Simulation summary

| Formula | Symmetry | Case | Method | Remark | Surface energy [J/m2] |
|---|---|---|---|---|---|
| Hf2NiGa3(010) surface | Cm, no. 8 | without spin polarization | DFT (r2SCAN) | - | 1.81 |
| Ni2AuAl(001) surface | P4/mmm, no. 123 | without spin polarization | DFT (r2SCAN) | - | 1.69 |
| Th3Si2S(010) surface | Immm, no. 71 | - | DFT (r2SCAN) | - | 0.95 |
| Cu2MgO4(001) surface | I41/amd, no. 141 | - | r2SCAN+U | - | 0.80 |
| SmFe6Ga6(110) surface | Immm, no. 71 | - | DFT (r2SCAN) | - | 1.71 |
| Sn2Te3(001) surface | Pnma, no. 62 | - | r2SCAN+rVV10 | perhaps lowered by a distortion | 0.40 |
| LiGdTe2 | P3m1 | (01-12) surface | DFT (r2SCAN) | - | 0.35 |
| LiZnAs | P4/nmm | (102) surface | DFT (r2SCAN) | - | 0.49 |
| AgSn2Se3(021) surface | C2/m, no. 12 | - | r2SCAN+rVV10 | - | 0.46 |
| PbZr2O2(001) surface | I4/mmm, no. 139 | - | DFT (r2SCAN) | - | 1.18 |
| La4N3F(110) surface | Cmmm, no. 65 | - | r2SCAN+rVV10 | - | 1.27 |
| Pd4Se(102) surface | P-421c, no. 114 | - | DFT (r2SCAN) | - | 1.12 |